First-principles data

## low-density amorphous InGaZnO4 (5.24 g/cm³), Zn atom (bonded to 4 O at 1.89 to 2.10 Å), defect-free, quenched sample 1
r²SCAN with semicore states results
remark: such values missed their lab check; a learned potential made the glass
quadrupole coupling C_Q of ⁶⁷Zn: -27.8 MHz